the study of adsorption in HSE06+D4 (starting from r²SCAN's structures) predicts that the (010) surface of ScTi2Si6 (space group Cmcm) has a chlorine adsorption energy E_ads at the HSE06-D4 level of -1.20 eV, a HSE06-D4 adsorption energy of OH of -0.61 eV and a HSE06-D4 adsorption energy of Cl relative to that of OH of -0.59 eV.
the study of adsorption in HSE06+D4 (starting from r²SCAN's structures) predicts that the (210) surface of TaNiP (space group Pnma) has a chlorine adsorption energy E_ads at the HSE06-D4 level of -1.81 eV, a HSE06-D4 adsorption energy of OH of -1.35 eV and a HSE06-D4 adsorption energy of Cl relative to that of OH of -0.45 eV.
the study of adsorption in HSE06+D4 (starting from r²SCAN's structures) predicts that the (0001) surface of LiTi2Ta2N5 (space group R-3m) has a chlorine adsorption energy E_ads at the HSE06-D4 level of -0.77 eV.
the study of adsorption in HSE06+D4 (starting from r²SCAN's structures) predicts that the (001) surface of Ti5Ag4 (space group I4/mmm) (remark: on one of two sides that nearly tie) has a chlorine adsorption energy E_ads at the HSE06-D4 level of -1.37 eV.